DFT results

Formula; Symmetry; Case; Theory; Remark; Result
monoclinic zirconium dioxide; P21/c; Cl–O defect pair (Cl_O–O_i), charge -2, spin 1/2, on the O site with 3 Zr at a mean 2.09 Å, about C1 symmetry, nucleus: Zr with 7 O at 2.06 to 2.28 Å, 3.15 Å from the atom with the most spin; DD-PBE0 on HSE06 geometries; "hardly checked against measurements for such a metal; much of the isotropic part may be the PAW potential's error; the isotropic part is numerically unsure by about 3 MHz; the orbital term is left out, and may be large; the isotropic part lacks core polarization"; ⁹¹Zr Fermi contact term A_iso 28.1 MHz
hexagonal lanthana; P-3m1; Al–N defect pair (Al_La–N_O), charge +2, spin 1/2, on the O site with 4 La at a mean 2.39 Å, about C1 symmetry, nucleus: La with 6 O at 2.31 to 2.70 Å and 1 N at 2.65 Å, 2.65 Å from the atom with the most spin; DD-PBE0 on HSE06 geometries; -; Voronoi atomic spin population ρ 0.003 electrons
Al(CH3)3 on Rh(211) with 1.7 hfac nm⁻² preadsorbed; -; 1.78 nm² cell, hfac: hexafluoroacetylacetonate; RPBE//rev-vdW-DF2; "the same calculation in rev-vdW-DF2 missed its lab check on clean surfaces; the layer rearranges into a higher form than its reference, and a lower one may exist; an adsorbed state may be short-lived; it may split as it lands; the layer has a lower arrangement that the search missed; the search may have missed a lower arrangement of the layer; the clean surface's cell may differ in width"; E_ads − E_ads(clean surface), positive if weaker 1.25 eV
amorphous Ga-Zn oxide (Ga:Zn = 1:1); -; "O atom (bonded to 1 Ga and 2 Zn; 3.51 Å from the defect) at an O vacancy (charge +2; the missing O was bonded to 2 Ga and 1 Zn; nearest metals Ga at 2.7 Å, Ga at 3.2 Å, Ga at 3.3 Å, Zn at 3.4 Å and Ga at 3.5 Å)"; r2SCAN meta-GGA; "such values missed their lab check; a learned potential made the glass; includes a lasting rearrangement of the glass"; "¹⁷O quadrupolar coupling constant C_Q 4.30 MHz; η (EFG) 0.51"